First-principles data

1. Sc4Te4Se (space group C2/m), (110) surface, 15.1 Å film: SG4 work function 3.6 eV